{"formula": "Nb5Al2C3", "sg": "R-3m", "xc": "r²SCAN", "r2SCAN London penetration depth λL in the clean limit, including any SOC correction [nm]": 69, "intrinsic coherence length ξ0 (r²SCAN, SOC-corrected where applicable) [nm]": 2525, "product λ⟨ω²⟩ of EPC constant and mean square phonon frequency in r2SCAN, with any SOC correction [meV²]": 653, "Allen-Dynes logarithmic average frequency ωln (r2SCAN, any SOC correction included) [meV]": 29.6, "thermodynamic critical field Hc at 0 K [mT]": 1}
{"formula": "Na4GeO4", "sg": "P-1, no. 2", "xc": "r²SCAN", "κL along the highest-κ direction at 300 K (r2SCAN, BTE) [W/m-K]": 3.72}
{"formula": "DySbTe3", "sg": "R3m", "xc": "PBEsol, on the structure from r2SCAN+rVV10, of the electrons alone, at long wavelengths", "n (PBEsol)": 4.316, "PBEsol birefringence": 0.794}
{"formula": "Pt2Zn3Sn2", "sg": "P63/mmc, no. 194", "xc": "r2SCAN+rVV10, with independent particles", "film extinction coefficient at 248 nm": 2.05, "n_film(248 nm)": 1.79}